Within GGA-PBEsol, Au5 Hf1 Zn4 (No. 123) is found to have a formation energy of -0.3 eV per atom.
Within AM05, Co3Pt2Ni3 (R-3m) is found to have a density of states within about 0.2 eV of the Fermi level of 1.693 states/eV per atom, a spin polarisation near the Fermi level of -78.27 % and a largest spin moment on one atom of 1.903 μB.